{"formula": "cubic InAl3As4", "sg": "P-43m", "case": "lead-for-indium substitution, an ordered alloy", "xc": "HSE06", "distance from the Pb atom to its nearest neighbour, As (charge 0) [Å]": 2.75, "displacement of the Pb atom from the lattice site (charge 0) [Å]": 0.01, "distance from the Pb atom to its nearest neighbour, As (charge -1) [Å]": 2.81, "displacement of the Pb atom from the lattice site (charge -1) [Å]": 0.04}